{"compound": "the reaction EtCpH* → (EtCp)* + H* on Ni(111)", "system": "EtCpH: 1-ethylcyclopentadiene", "method": "r2SCAN+rVV10//rev-vdW-DF2", "remark": "not checked against measurements", "reaction energy relative to isolated adsorbed species, without coadsorbate interactions [eV]": -0.65}
{"compound": "surface reaction C2H4* → CH2CH* + H* on the Si-terminated IrSi(011) surface (axes b < a < c)", "method": "RPBE//rev-vdW-DF2", "remark": "not checked against measurements", "reaction energy relative to isolated adsorbed species, without coadsorbate interactions [eV]": 0.21}
{"compound": "inward diffusion of H at the Rh(111) surface", "system": "1.8 H atoms/nm², from its most stable site on the surface to that up to 2.15 Å deep, no tunneling", "method": "BEEF-vdW + harmonic transition-state theory on rescaled rev-vdW-DF2 geometries and vibrations", "lg(k/s⁻¹) at 200 °C": 5.1, "lg(k/s⁻¹) at 300 °C": 6.5, "lg(k/s⁻¹) at 400 °C": 7.5}
{"compound": "InGaZnO4 in the amorphous phase", "system": "Zn atom (bonded to 3 O and 1 H; to 4 O without the defect; 1.69 Å from the defect) at an O vacancy holding two H (charge 0; as two H on metals; the missing O was bonded to 3 In and 1 Ga; nearest metals Ga at 1.7 Å, In at 2.1 Å, In at 2.3 Å, In at 2.6 Å and Zn at 3.4 Å)", "method": "HSE06 on r2SCAN geometries", "remark": "such values missed their lab check; a learned potential made the glass", "C_Q (e²qQ/h) of ⁶⁷Zn [MHz]": 17.1}
{"compound": "rock-salt SnAs", "system": "after r2SCAN structural relaxation", "method": "LAK", "specific Sharvin conductance, (001) plane [×10¹⁵ S/m²]": 0.678, "specific Sharvin conductance, (110) plane [×10¹⁵ S/m²]": 0.781, "specific Sharvin conductance, (111) plane [×10¹⁵ S/m²]": 0.828}
{"compound": "amorphous HfO2 with 6.7 OH per nm²", "system": "reaction O-H* + HfI4 → O-HfI3* + HI at a full inhibitor layer of trimethoxy(propyl)silane (bound by Si(nPr)(OMe)3 + H* → SiC5H13O2* + CH4O; 2.5 per nm²), 1.19 nm² cell, gas at 10 Pa", "method": "transition-state theory on r2SCAN+rVV10", "remark": "not checked against measurements; one patch of a glass that a learned potential made; the separated products may be too high; with estimated vibrations", "Ea for desorption of the gaseous product (Arrhenius, 250 °C) [eV]": 0.37, "log10 of the product desorption prefactor in s⁻¹ (250 °C)": 15.5, "log10 of the desorption rate constant of the gaseous product in s⁻¹ at 250 °C": 11.9}
{"compound": "gaseous MoO2I2⁺", "system": "doublet, cation of: diiododioxomolybdenum", "method": "ωB97X-D3(BJ)", "Mo partial atomic charge (Hirshfeld) [e]": 0.88, "net charge on each O atom from Hirshfeld population analysis [e]": -0.22, "net charge on each I atom from Hirshfeld population analysis [e]": 0.28, "Mo Hirshfeld spin population": -0.04, "Hirshfeld spin density on each oxygen atom": 0.00, "Hirshfeld spin density on each iodine atom": 0.53}
{"compound": "a shorted capacitor of wurtzite Al0.67Sc0.33N (0001) between Pt(111) electrodes", "system": "8 cation planes thick, ordered alloy with zigzag chains of the rarer cation, fcc Pt strained to fit the film, abrupt single-domain model, with Mg in place of all the outermost cations at its top interface, polarized toward the top interface, polarity named as it started, at the interface that the polarization points toward", "method": "r2SCAN+rVV10", "remark": "not checked against measurements; the film didn't stay uniform, so its phase and any polarization are only the starting ones; the film reconstructed here", "2D density of N(film)···Pt(electrode) close contacts [per nm²]": 10.9, "shortest N(film)–Pt(electrode) distance [angstrom]": 2.08, "mean separation of film N and electrode Pt atoms in contact across the interface [angstrom]": 2.08, "2D density of Mg(film)···Pt(electrode) close contacts [per nm²]": 25.3, "shortest Mg(film)–Pt(electrode) distance [angstrom]": 2.64, "mean separation of film Mg and electrode Pt atoms in contact across the interface [angstrom]": 2.91}
{"compound": "FeF2(CO)2⁺ formation via neutral loss of CO from FeF2(CO)3⁺ in the gas phase", "method": "ωB97M-V//ωB97X-D3(BJ)", "remark": "not checked against measurements; a ground state's spin is unsure", "dissociation energy at 0 K [eV]": 0.62}
{"compound": "an isolated pair of neutral Al and Au atoms", "system": "lowest electronic state found, the interaction energy over the bare nuclei's repulsion", "method": "scalar-relativistic r2SCAN", "remark": "not checked against measurements", "screening function of the repulsive pair potential at 0.6 Å": 0.0338, "screening function of the repulsive pair potential at 0.7 Å": 0.0234, "screening function of the repulsive pair potential at 0.8 Å": 0.0166, "screening function of the repulsive pair potential at 0.9 Å": 0.0118, "screening function of the repulsive pair potential at 1 Å": 0.00829, "screening function of the repulsive pair potential at 1.1 Å": 0.00574}
{"compound": "BN", "space_group": "F-43m", "system": "Sn_B, +1 charge state, 1 × 10²⁰ defects per cm³, excluding phonon scattering by free carriers", "method": "HSE06 (partly with r2SCAN force constants) + T-matrix and Boltzmann transport", "remark": "the same calculation in r2SCAN missed its lab check on dopants that give free carriers; the defect's scattering is probably a little low; from a small supercell, whose images affect the defect strongly", "phonon thermal conductivity degradation (T = 300 K) [%]": 64, "additional thermal resistivity at room temperature [m K/kW]": 2.0}
{"compound": "interstitial O in amorphous In-Zn oxide (In:Zn = 5:1)", "system": "at a site where it rests at charge 0 as a peroxide ion, with O bonded to In at 2.13 Å, In at 2.21 Å, and O bonded to In at 2.14 Å, In at 2.33 Å, In at 2.63 Å", "method": "DD-PBE0", "remark": "a learned potential made the glass; not checked against measurements, and a related check on crystals missed; a single hole may be bound too weakly; one site in one model", "effective U parameter (correlation energy) [eV]": -1.00}
{"compound": "corundum (Al2O3)", "system": "C_Al–C_Al center, most stable geometry for each charge state", "method": "HSEsol", "remark": "the supercell may bias an open shell's anisotropy; not checked against measurements", "lowest diagonal component of the elastic dipole tensor in its principal axes, for charge state +3 and a Fermi level at the valence band edge (positive if it swells the crystal) [eV]": -11.2, "intermediate principal value of the force dipole tensor (elastic dipole, positive for dilation of the crystal) in the +3 charge state, EF at the valence band top [eV]": -5.9, "maximum eigenvalue of the elastic dipole tensor Pij for q = +3 and EF = E_VBM (positive = expansive) [eV]": 36.8}
{"compound": "α-cristobalite SiO2(101) surface with 4.9 single silanol groups per nm²", "system": "N atom (in C4H11NSi; bonded to 2 C and Si; accepting an H bond from O) of the adsorbed product of the step O-SiH2(NEt2)* + H → O-SiH(NEt2)* + H2 (earlier: SiH2(NEt2)2 binds at O-H and loses NEt2 as HNEt2), adsorbed at a surface density of 0.61 × 10¹⁴ per cm²", "method": "HSE06 ΔSCF on r2SCAN+rVV10 geometries", "remark": "its lab check passed, but had no case like this; the product may have lower forms", "binding energy Eb of the nitrogen 1s level with respect to the vacuum level of the surface without adsorbates (calibrated to one measured line) [eV]": 404.40}
{"compound": "MoF6⁻ (aq)", "system": "doublet state, octahedral geometry", "method": "ωB97M-V/SMD//B3LYP-D4 with no outer waters", "smallest WBI between Mo and a bonded F atom": 0.64, "largest Wiberg index of any bond between molybdenum and fluorine": 0.70}
{"compound": "amorphous In-Ga-Zn-O (In:Ga:Zn = 4:1:1)", "system": "In atom (bonded to 5 O; 3.87 Å from the defect) at an O vacancy (charge +2; the missing O was bonded to 3 In and 1 Zn; nearest metals Zn at 2.1 Å, In at 2.4 Å, In at 2.7 Å, In at 2.8 Å and Ga at 3.2 Å)", "method": "r²SCAN", "remark": "such values missed their lab check, which had only other elements; a learned potential made the glass; includes a lasting rearrangement of the glass", "¹¹⁵In NMR quadrupolar coupling parameter C_Q [MHz]": 200, "EFG tensor asymmetry": 0.18}
{"compound": "gaseous GeF(NH2)", "system": "name: amidofluorogermanium", "method": "B2GP-PLYP-D3(BJ)//ωB97X-D3(BJ)", "remark": "not checked against measurements", "vertical IP [eV]": 10.38, "adiabatic ionization potential [eV]": 9.64, "adiabatic electron affinity (EA_a) [eV]": 0.09, "E(neutral) − E(anion) at the anion's equilibrium geometry [eV]": 0.81}
{"compound": "bare Ir(111) slab", "system": "N atom (in C2H6N; bonded to 2 C, and to Ir of the surface) of reacted Sn(NMe2)4 (split into C6H18N3Sn (on Ir) and C2H6N (on Ir)), adsorbed at a surface density of 0.98 × 10¹⁴ per cm²", "method": "r2SCAN+rVV10", "remark": "other products may be lower", "d_min(N–C) [angstrom]": 1.44, "d_max(N–C) [angstrom]": 1.45, "adsorbate–substrate bond distance d(N–Ir) [angstrom]": 1.95, "z − z(top heavy atom of the adsorbate-free surface) [angstrom]": 2.1}
{"compound": "polar tetragonal (P4mm) KNbO3(001) slab between the (001) faces of two short-circuited aluminum electrodes", "system": "17 cation planes thick, ending in KO, fcc Al strained to fit the film, abrupt single-domain model", "method": "TASK on r2SCAN+rVV10 geometries", "remark": "the same calculation in HSE06 missed its lab check; an electrode reconstructed; sensitive to the k-mesh; carriers spilled into the film in r2SCAN+rVV10, so barriers and fields reflect a pinned band edge, not the interface", "electron barrier Φe at the interface with negative bound polarization charge [eV]": -0.14, "n-type Schottky barrier with polarisation pointing towards the interface [eV]": -0.41, "depth of the valence-band maximum below the electrode Fermi level (P away from the interface) [eV]": 2.57, "depth of the valence-band maximum below the electrode Fermi level (P toward the interface) [eV]": 2.84}
{"compound": "gas-phase reaction BMe2(OSiH3) → BMe2 + OSiH3", "method": "r2SCAN-D4//PBE0-D3(BJ)", "remark": "not checked against measurements", "BDE at 298 K [kJ mol⁻¹]": 589.3}
{"compound": "SrCu2Ge2", "space_group": "I4/mmm", "system": "after r2SCAN structural relaxation", "method": "PBEsol + Boltzmann transport with a constant relaxation time", "remark": "the same calculation in r2SCAN missed its lab check on Hall coefficients for a constant mean free path", "295 K ordinary Hall coeff. (low field, B along a, − for electrons, + for holes) [×10⁻¹⁰ m³/C]": 1.64, "low-field ordinary Hall coeff. (295 K, B ∥ c, n-type negative) [×10⁻¹⁰ m³/C]": -0.206, "low-field ordinary Hall constant at 295 K, averaged over field directions (positive if hole-like) [×10⁻¹⁰ m³/C]": 1.02}
{"compound": "Ru(0001) with a quarter monolayer of atomic oxygen adsorbed at hcp hollows in a (2×2) arrangement", "system": "C atom (in C3H9AlN; bonded to 3 H and N; one of 3 alike) of reacted AlH3(NMe3) (split into C3H11AlN (on O and Ru) and H (on Ru)), adsorbed at a surface density of 0.99 × 10¹⁴ per cm²", "method": "r2SCAN on r2SCAN+rVV10 geometries", "remark": "other products may be lower; the hole is probably overscreened in this small cell", "Bader atomic charge q(C) in the core-hole final state, hole charge counted [e]": -0.82, "Bader electrons gained by the adsorbate upon core-hole creation (overestimates the charge transfer)": 0.46}
{"compound": "AlCl2(SH) → AlCl2 + SH (gas phase)", "method": "ωB97M-V//ωB97X-D3(BJ)", "remark": "not checked against measurements", "bond strength (BDE, 0 K) [eV]": 4.04}
{"compound": "e + CF3COF → FCO + CF3+ + 2e (dissociative ionization, gas phase)", "system": "parent molecule: trifluoroacetyl fluoride", "method": "B2GP-PLYP-D3(BJ)//ωB97X-D3(BJ)", "remark": "this method's mean absolute error is over its lab check's limit", "0 K thermochemical threshold energy [eV]": 12.78}